First-principles data

r2SCAN+rVV10 run on GeSe (amorphous), reaction Ge-Se + H2O → Ge-OH + H-Se of one molecule with one Ge-Se bond, at one 2.43 Å bond picked for a low transition state, with the attacked Ge bonded to 2 Se and 2 Ge, and the leaving Se to 2 Ge at an angle of 94° to the bond, at the transition state (remark: a learned potential made the glass; the highest of 2 saddles) finished: Bader charge of the attacked Ge = 0.78 e, Bader charge of the leaving Se = -0.38 e, Bader charge of the molecule's O = -1.25 e, Bader charge of the transferred H = 0.22 e